Crystal & Space group & System & Theory & Calculated smallest direct gap [eV] \\
\hline
SSb6Se3Te5 & Cm & 2D sheet, thickness 1 layer & LDA & 0.829 \\